Calculated properties

hydrogen interstitial near the interface between monoclinic HfO2(001) and amorphous SiO2, site in a-SiO2 at 0.5 Å from interface no. 1, bound to 1 O in the +1 state and to 2 Hf in the -1 state by TASK (remark: one site in one model; its depth differs with its charge; the same calculation in HSE06 missed its lab check) → transition level above valence band of monoclinic HfO2 (+1/-1) 3.76 eV